First-principles data

[DFT (LDA)] BSeF (space group Amm2, No. 38): calculated VBM–CBM gap = 1.69 eV